{"compound": "Li4Au2Te3", "space_group": "P-3m1", "method": "r²SCAN+D4", "volume [Å³ per atom]": 22.7}
{"compound": "NF3", "space_group": "No. 173", "method": "r²SCAN+rVV10", "volume [Å³ per atom]": 13.6}